Calculated properties

r²SCAN-L predicts that CaSn$_{2}$Y [No. 123] has a DOS within ~0.4 eV of E$_{F}$ of 0.593 states/eV per atom. PBEsol predicts that a neutral O interstitial in MoO$_{6}$Rh$_{2}$ [No. 136] (36-atom cell) has a DOS within ~0.4 eV of E$_{F}$ of 0.361 states/eV per atom. vdW-DF3-opt1 gives Co$_{4}$GaSe$_{8}$ [No. 216] a DOS within ~0.4 eV of E$_{F}$ of 0.619 states/eV per atom. PBEsol gives Ni substituting for Fe in Fe3Sn [P63/mmc] (1 in 18) a DOS within ~0.4 eV of E$_{F}$ of 0.805 states/eV per atom, a spin polarization near E$_{F}$ of -30.05 %, a net magnetic moment of the simulation cell (spin only) of 37.5 μB and a highest spin moment of any atom of 2.248 μB. WC gives ordered Nb$_{2}$CSi$_{0.5}$Sn$_{0.5}$ [No. 187] a DOS within ~0.4 eV of E$_{F}$ of 0.477 states/eV per atom. OFR2 gives AuGaMg$_{2}$Sr [No. 107] a DOS within ~0.4 eV of E$_{F}$ of 0.583 states/eV per atom. HSE06 predicts that Ca$_{5}$Ge$_{3}$H [No. 69] has a DOS within ~0.4 eV of E$_{F}$ of 0.414 states/eV per atom. r2SCAN predicts that Nb at the Ti position (next to 7 Al and 7 Ti) in Al$_{2}$Ti$_{3}$ [No. 166] (1 in 21) has a DOS within ~0.4 eV of E$_{F}$ of 0.643 states/eV per atom, a spin polarization near E$_{F}$ of -11.68 %, a net magnetic moment of the simulation cell (spin only) of 9.519 μB and a highest spin moment of any atom of 0.849 μB.